When Bi4SSe3Te2 [R3m] is calculated with r2SCAN+D3(BJ), the density is 7.454 g/cm³, the mean distance to the nearest neighbour is 2.932 Å, the lattice constant a is 4.208 Å, the lattice constant c is 59.28 Å and the mean distance from the Bi site to its first shell of neighbours is 2.990 Å. When tetragonal Al4Ni5W [P4/mmm, No. 123] ((001)-plane biaxial strain: +1.5%) is calculated with v2-sregTM, the density of states within about 0.2 eV of the Fermi level is 0.611 states/eV per atom. We ran r2SCAN meta-GGA on rhombohedral MgGaInO4 [R3m, No. 160] ((0001)-plane biaxial strain: -0.8%) and found that its strain normal to the (0001) plane is 0.730 %. When monoclinic silver pyrosilicate [P2/c, No. 13] is calculated with mTASK, the refractive index at 589 nm is 2.284, the refractive index at 193 nm is 1.875 and the extinction coefficient at 193 nm is 0.615. When monoclinic Mo4Bi3AlN12 [C2, No. 5] is calculated with B3PW91, the calculated band gap is 1.91 eV. We ran r2SCAN meta-GGA on Ba2SrAl2As4 [C2/m] and found that its hole mass (harmonic mean over directions) is 0.592 m_e. We ran DFT (PBEsol) on BaSiOSe2 [P212121] and found that its lowest optical phonon at the zone centre (negative if imaginary) is 35.26 cm⁻¹. When tetragonal InZn2SrGe [I4mm, No. 107] is calculated with BEEF-vdW, the calculated band gap is 0.00 eV. When hexagonal CsAs4N3O6 [P6/mmm, No. 191] is calculated with rev-vdW-DF2, the lowest optical phonon at the zone centre (negative if imaginary) is 38.85 cm⁻¹, the onset of strong absorption (10 per μm) is 3.694 eV, the reflectance at 589 nm is 12.98 %, the refractive index at 589 nm is 2.126, the extinction coefficient at 589 nm is 0.000 and the refractive index at 193 nm is 1.810. When Gd2MoO2 [I4/mmm] (+2% uniaxial strain along [001]) is calculated with PBEsol+DMFT, the largest lasting moment of a d shell in the paramagnet is 4.058 μB and the largest instantaneous moment of a d shell is 4.174 μB. We ran HSE06+BSE on triclinic C6H6B2F2O4 [P-1, No. 2] and found that its binding energy of the lowest direct exciton is 1.402 eV, its energy of the lowest bright exciton is 2.727 eV and its refractive index at 589 nm with excitons is 1.852. We ran MACE-MPA-0 (machine-learned potential) on monoclinic Sn2Hg2SeTe3 [C2/m, No. 12] and found that its formation energy is -0.22 eV per atom.